DFT results

Compound	Space group	Method	Calculated E_gap [eV]
KLi2AcAs2	C2/m	HSE06	1.57
Ce3GaO	Pm-3m, #221	HSE06	0.00